Simulation summary

formula	space group	case	functional	remark	result
isolated Rh adatom on the bare InAs(110) surface	-	-	transition-state theory on rev-vdW-DF2 with r²SCAN+rVV10's prefactor	the same calculation in r2SCAN+rVV10 missed its lab check on barriers; the adatom is metastable, as it's lower once it enters or rearranges the surface; it lies within the top layers, so is no ordinary adatom	per-path rate constant for hopping in the lowest-barrier direction at 25 °C 190 s⁻¹; per-path rate constant for hopping in the lowest-barrier direction at 100 °C 20000 s⁻¹; per-path rate constant for hopping in the lowest-barrier direction at 250 °C 3.8e+06 s⁻¹; per-path rate constant for hopping in the lowest-barrier direction at 400 °C 7.1e+07 s⁻¹
COOH(ads) → CO(ads) + OH(ads) on Al$_3$Ti(110) with Al termination	-	-	rev-vdW-DF2	this method missed its lab check	E$_{TS}$ − E$_{IS}$, with the adsorbed reactant as initial state 0.30 eV
near-interface O vacancy with 2 N substituted for 2 O beside it, for amorphous HfO$_2$ on amorphous InGa$_3$Zn$_2$O$_8$	-	0.2 Å into the a-HfO$_2$ from interface 1	TASK	one site in one model; a metastable level in HSE06; the glass itself may hold the carrier; includes a wider rearrangement of the stack; the same calculation in HSE06 missed its lab check	E(+2/+1) − E$_V$, with E$_V$ of amorphous InGa$_3$Zn$_2$O$_8$ 2.58 eV
α-BeO	-	Cl incorporated on the O sublattice, defects of charge +1, no scattering by free electrons or holes, mean over crystal directions	PBEsol (partly with r²SCAN force constants) + T-matrix and Boltzmann transport	the same calculation in r2SCAN missed its lab check on dopants that give free carriers; the defect's scattering is probably a little low	number density of defects degrading the 300 K lattice thermal conductivity by 10% 9.9e+18 per cm³; number density of defects degrading the 300 K lattice thermal conductivity by 50% 1.3e+20 per cm³
HfO2	Pca21	C on O's site, charge -1, spin 1/2, on the O site with 4 Hf at a mean 2.18 Å, about C1 symmetry, nucleus: O with 4 Hf at 2.14 to 2.25 Å, 2.52 Å from the atom with the most spin	HSE	the electron may be partly the host's own	smallest-magnitude principal value of the ¹⁷O hyperfine tensor -19.7 MHz; intermediate-magnitude principal value of the ¹⁷O hyperfine tensor -19.8 MHz; principal component of A(¹⁷O) with the largest absolute value -48.9 MHz; A$_{iso}$^core(¹⁷O) 7.51 MHz
amorphous SiO2 with 4.1 OH per nm²	-	reaction O-H* + EtI → O-C2H5* + HI (EtI = iodoethane), 1.45 nm² cell, gas at 10 Pa	transition-state theory on HSE06-D3(BJ)//r²SCAN+rVV10	r2SCAN+rVV10 missed its lab check on sticking probabilities; one patch of a glass that a learned potential made; the slab has a lower form	log10 of the site-normalized net reaction rate in s⁻¹ at 150 °C, with competing channels neglected -15.5; log10 of the site-normalized net reaction rate in s⁻¹ at 250 °C, with competing channels neglected -12.4; log10 of the site-normalized net reaction rate in s⁻¹ at 350 °C, with competing channels neglected -10.3; log10 of the site-normalized net reaction rate in s⁻¹ at 450 °C, with competing channels neglected -8.8
gaseous GaFCl2	-	name: dichlorofluorogallium	binary-encounter-Bethe (BEB) theory on Hartree-Fock orbitals with an ωB97M-V threshold	not checked against measurements	Maxwellian EII rate coefficient at kT_e = 2 eV 8e-17 m³/s; Maxwellian EII rate coefficient at kT_e = 3 eV 9.8e-16 m³/s; Maxwellian EII rate coefficient at kT_e = 5 eV 8.5e-15 m³/s; Maxwellian EII rate coefficient at kT_e = 10 eV 5.3e-14 m³/s
beta-Si$_3$N$_4$	P6$_3$/m, No. 176	Cd incorporated on the Si sublattice	r²SCAN	-	number of unpaired electrons (q = -1) 1; number of unpaired electrons (q = -2) 0.0
Al_4 on clean ZrN(100)	-	minimum-energy configuration found, non-reacted with the surface	r²SCAN+rVV10	this method missed its lab check	E$_b$/n relative to isolated adatoms (positive = attractive) 0.23 eV; E_(N−1) + E$_1$ − E$_N$ (adsorbed clusters and isolated adatom) 0.40 eV; energy per atom relative to the bulk metal -0.06 eV; binding energy per atom relative to free atoms (positive = bound) 3.80 eV; dissociation energy into adsorbed 2-atom and 2-atom clusters 0.12 eV
MoCl3 adsorbed on Si-terminated Mo3Si(110)	-	-	RPBE//rev-vdW-DF2	the same calculation in rev-vdW-DF2 missed its lab check	chemisorption or physisorption energy (negative if bound) -2.47 eV; ΔE$_f$ (vs. Mo(s), HCl(g), H$_2$(g)) -1.90 eV
wurtzite GaN with Sb on 33.3% of the cation sites	-	stress-free, one quasi-random Ga32Sb16N48 cell, single domain	GGA-PBEsol	not checked against measurements	elastic modulus C11 208 GPa; elastic modulus C12 87 GPa; elastic modulus C13 84 GPa; elastic modulus C33 160 GPa; elastic modulus C44 47 GPa
Zr-substituted perovskite SrTiO$_3$ (1 Zr on Ti sites per 4 formula units)	-	epitaxial (110) film, -2% in-plane biaxial strain, P1 symmetry, axes a$_{pc}$ ≤ b$_{pc}$	LDA	not checked against measurements; for one orientation of the dopants; the cell is polar, so this may be a frozen ferroelectric's response; omits the quantum motion that keeps real SrTiO3 non-polar; includes local shifts around the defects	formal-charge ionic polarization 7.2 μC/cm2
O vacancy with added 2 F near the interface of HfO2/SiO2 on Si0.75Ge0.25(001) strained to Si	-	in a-SiO$_2$, 0.1 Å from Si$_{0.75}$Ge$_{0.25}$/SiO$_2$ interface 1 at the top Si$_{0.75}$Ge$_{0.25}$(001) surface	r²SCAN	one site in one model; not checked against measurements	binding energy (positive if bound) relative to 2 separate atoms of interstitial F 6.5 Å into the Si0.75Ge0.25 (Fermi level at the VBM of Si0.75Ge0.25) 3.64 eV; binding energy (positive if bound) relative to 2 separate atoms of interstitial F 6.5 Å into the Si0.75Ge0.25 (Fermi level at mid-gap of Si0.75Ge0.25) 4.21 eV; binding energy (positive if bound) relative to 2 separate atoms of interstitial F 6.5 Å into the Si0.75Ge0.25 (Fermi level at the CBM of Si0.75Ge0.25) 4.09 eV
amorphous InGaZnO_x (In/Ga/Zn molar ratio 2/2/1)	-	In atom (bonded to 5 O at 2.10 to 2.29 Å), quenched, defect-free, sample ID 8	HSE06 on r²SCAN geometries	such values missed their lab check, which had only other elements; a learned potential made the glass	C_Q (e²qQ/h) of ¹¹⁵In -213 MHz
C at the coincidence-site-lattice interface Ir(111)/bcc Ta(110)	-	area per solute 0.77 nm², surface cell ratio 6:5, relative rotation 19.5°, residual Ta strain 0.8% / -1.3%	RPBE	the same calculation in r2SCAN missed its lab check; an idealized interface, with no sites tried inside the Ta; the conductor would break within itself first	Rice-Wang change in cleavage work per impurity atom (negative when embrittling), impurity left on the Ir side of the cleaved interface 0.23 eV
2×1-reconstructed Si(100) slab with both atoms of every dimer singly H-terminated	-	surface Si atom (bonded to 3 Si, and to Ti of the adsorbate; 0.2 Å above the adsorbate-free surface's top heavy atom) beside the adsorbed product of the step Si-H* + Ti(NMe2)4 → Si-Ti(NMe2)3* + HNMe2, adsorption density 0.85 nm⁻²	HSE06 ΔSCF on r²SCAN+rVV10 geometries	its lab check passed, but had no case like this; the product may have lower forms	Si 2p3/2 XPS binding energy referred to the vacuum level of the surface before adsorption and calibrated to a single measured peak 103.59 eV; Si 2p3/2 chemical shift referenced to the substrate's own Si 2p3/2 line -0.32 eV
amorphous oxide of In and Ga in the atomic ratio 1:1	-	H atom (of a hydroxyl; nearest O at 0.979 and 1.97 Å; its O has In at 2.13 Å (which has 5 O), In at 2.26 Å (6 O), In at 2.56 Å (6 O)) at interstitial H (charge -1; as a hydroxyl; nearest metals In at 2.7 Å, In at 2.7 Å, Ga at 2.9 Å, In at 3.0 Å and In at 3.0 Å)	LAK on r²SCAN geometries	such values missed their lab check, which had only other elements; a learned potential made the glass; metals trap two of the electrons, and in HSE06 such forms are almost never as stable as charge +1	C_Q(²H) 0.253 MHz; asymmetry η$_Q$ of the quadrupole coupling tensor 0.04
InAs (F-43m) at 6.25% Si occupancy of the As site (1.1×10²¹ Si atoms per cm³)	-	periodic dopant array, charge state q = 0, cell fixed to the undoped r2SCAN+rVV10 lattice, no SOC	r²SCAN	the same calculation in HSE06 missed its lab check	calculated ΔE$_g$ (undoped host, same hole density, jellium background) 0.021 eV; absorption-edge upshift ΔE (undoped host + jellium, same hole concentration p) 0.573 eV; conductivity effective mass of the undoped host with an equal hole concentration in jellium 0.504 m₀; unscreened free-carrier plasma energy of the dopant-free host under p-type jellium doping to the same carrier concentration 1.74 eV
the gas-phase reaction cyclo[C(C(CH2)(CH3))CHCHC(CH3)CHCH] → cyclo[C(C(CH2)(CH3))CHCHC(CH2)CHCH] + H	-	-	ωB97M-V//PBE0-D3(BJ)	not checked against measurements	heat of reaction, ΔH, at 298 K 373.5 kJ/mol
half-monolayer (2×1) phase of O in triply coordinated sites on Mo(110)	-	C atom (in C8H8O2Ru; bonded to O and Ru) of reacted tricarbonyl(1,3-cyclohexadiene)ruthenium (split into C8H8O2Ru (on Mo and O) and CO (on Mo)), adsorption density 0.89 nm⁻²	r²SCAN on r²SCAN+rVV10 geometries	other products may be lower	ground-state partial charge on C from Bader analysis 0.96 e; Bader charge of C with the core hole (hole charge included) 0.30 e; adsorbate's uptake of Bader electrons in response to core ionisation (overstates the charge transfer) 0.91
solid Co(C14H24N2)(C5H5) (C14H24N2 has SMILES C(C=NC1CCCCC1)=NC1CCCCC1)	-	molecular solid, P$\bar{1}$, 2 f.u. per primitive cell	rev-vdW-DF2	this method missed its lab check on differences between like compounds	Δ_subE_ZPE -2.5 kJ/mol
substitutional Al on the Hf site with a paired O vacancy at the 180° domain boundary on the (100) plane in polar Pca2₁ Hf$_{0.5}$Zr$_{0.5}$O$_2$	-	tetragonal pattern inverted, polar layers in registry, alternating-layer cation order along c, q = +1, defect sites (0, 0, 0) and (0.25, -0.25, 0.25) in the nonpolar reference cell, 3-coordinate O site, 1 complex per 51 Å² of DW	r²SCAN on r²SCAN+rVV10 geometries	not checked against measurements; the defect changes its form as the wall passes; uncorrected for its images' field, which can attract the wall	magnitude of the defect energy difference between the two domains 0.012 eV
aqueous cleavage of the Si-C bond of Si(OH)3-CH2SiH3 (a cluster model of SiC or SiCO) by two HF	-	extra explicit H2O: 3, etchant: 1 mol/L, preassociated, mechanism: associative	r²SCAN-D4/SMD//B3LYP-D4	this method missed its lab check	Gibbs free energy of the reactant complex relative to the separated reactants at 25 °C 11.4 kJ/mol; free energy of the Si–F bond-forming transition state TS1 relative to the isolated reactants at 25 °C 61.9 kJ/mol; ΔG$_{IM}$ relative to the sum of the isolated reactants (adduct intermediate, T = 25 °C) 49.5 kJ/mol; Gibbs free energy change ΔG on going from the separated reactants to the second TS (Si–C scission and hydrogen transfer) at 25 °C 147.3 kJ/mol; Gibbs energy ΔG of the post-reactive complex relative to the reactants at infinite separation (25 °C) -85.1 kJ/mol
Ru(10$\bar{1}$0) with subsurface interstitial N	-	1.4 N/nm², most stable site at a depth of 2.15–4.3 Å	rev-vdW-DF2	this method missed its lab check on pure metals	absorption energy of N relative to NH$_3$(g) − 3/2 H$_2$(g) (negative = exothermic) 2.62 eV; energy referenced to nitrogen adsorbed on the surface 2.52 eV